compound & case & method & remark & Gibbs free energy increase at 25 °C between the two points that define the ωB97M-V barrier [kJ mol⁻¹] \\
\hline
the aqueous cleavage of the Si-F bond of Si(OSiH3)2(OH)-F (a cluster model of fluorinated SiO2) by water & 3 further explicit waters, in pure water, associative path & B3LYP-D4/C-PCM & this method missed its lab check & 68.0 \\
aqueous GaCl2(H2O)-SbH2 + HBr reaction (Ga–Sb cleavage, GaSb cluster model) & extra explicit H2O: 3, etchant: 1 mol/L, preassociated, pathway: metal binds incoming ligand first & B3LYP-D4/C-PCM & this method missed its lab check; the metal has fewer neighbors than in many solids, so may react far more easily than its film; the metal may hold too few waters; ωB97M-V's barriers on metals are below measured ones & 69.6 \\
aqueous-phase Ge–Ge cleavage reaction of GeH(GeH3)2-GeH3 (a cluster model for Ge) with F⁻ & explicit solvation by 3 extra waters, 1 molar etchant, direct channel, not via an adduct & B3LYP-D4/C-PCM & this method missed its lab check; ωB97M-V's barriers for Ge and SiGe are far above those from measured etch rates & 167.0 \\
aqueous cleavage of the Si-Si bond of Si(SiH3)(CH3)(OH)-SiH3 (a cluster model of silicon with carbon) by F⁻ & microsolvated by 3 extra waters, 1 mol/L etchant, associative route & B3LYP-D4/C-PCM & this method missed its lab check & 82.3 \\
the aqueous cleavage of the Al-O bond of AlF2(H2O)-OAl(OH)2(H2O) (a cluster model of Al2O3) by F⁻ & 3 further explicit waters, etchant at 1 mol/L, a path on which the metal first binds the new group & B3LYP-D4/C-PCM & this method missed its lab check; the metal has fewer neighbors than in many solids, so may react far more easily than its film; the metal may hold too few waters; ωB97M-V's barriers on metals are below measured ones; forms with a further bridge, which can be much lower, were left out & 37.5 \\
hydrolysis of the Ge–Sn bond in the GeSn cluster model GeH3-SnH3 by H2O in aqueous solution & model with 3 extra explicit waters, reacting directly in pure water without forming an adduct & B3LYP-D4/C-PCM & this method missed its lab check & 134.1 \\
aqueous Si(OSiH3)(OH)2-OSiH3 + H2O2 reaction (Si–O cleaved, etchant O–O bond preserved, SiO2 cluster model) & microsolvated by 3 extra waters, 1 mol/L etchant, associative route & B3LYP-D4/C-PCM & this method missed its lab check & 86.2 \\
aqueous cleavage of the P-O bond of [PH(O)2-OCH2CH3]⁻ by OH⁻ & microsolvated by 3 extra waters, 1 mol/L etchant, associative route & B3LYP-D4/C-PCM & this method missed its lab check; continuum solvation is poor at so high a charge & 128.3 \\
aqueous-phase scission of the yttrium–oxygen bond in YCl2(H2O)-OY(OH)2(H2O) (a molecular model for Y2O3) by the OH⁻ ion & 3 extra explicit H2O, [etchant] = 1 M, hydrolysis pathway & B3LYP-D4/C-PCM & this method missed its lab check; rough, as its top isn't a saddle; the metal has fewer neighbors than in many solids, so may react far more easily than its film; the metal may hold too few waters; ωB97M-V's barriers on metals are below measured ones; forms with a further bridge, which can be much lower, were left out & 45.7 \\
the aqueous cleavage of the Si-N bond of Si(OSiH3)2(OH)-NHSiH3 (a cluster model of silicon oxynitride) by acid hydrolysis with H3O⁺ & 3 further explicit waters, etchant at 1 mol/L, associative path & B3LYP-D4/C-PCM & this method missed its lab check; ωB97M-V's Si-N barriers are far below those from measured etch rates & 53.7 \\
aqueous HF + H3O⁺ etch step on an oxidized Zr nitride surface (cluster Zr(OH)3-NH2, Zr-N bond broken) & extra explicit H2O: 3, etchant: 1 mol/L, preassociated, pathway: metal binds incoming ligand first & B3LYP-D4/C-PCM & this method missed its lab check; the metal has fewer neighbors than in many solids, so may react far more easily than its film; the metal may hold too few waters; ωB97M-V's barriers on metals are below measured ones & 55.3 \\
the aqueous cleavage of the Si-Si bond of SiH(SiH3)2-SiH3 (a cluster model of silicon) by OH⁻ & 3 further explicit waters, etchant at 1 mol/L, associative path & B3LYP-D4/C-PCM & this method missed its lab check & 86.5 \\